Computed values

[r2SCAN meta-GGA] Ce₃Rh₂Si₂ (Pbcm): calculated VBM–CBM gap = 0.00 eV
[r2SCAN meta-GGA] Sc4MgRh5 (P4/mmm): C_abs/V of a small sphere in water (400–700 nm) = 23 μm²/μm³, C_abs/V of a small sphere in water (700–1350 nm) = 4.9 μm²/μm³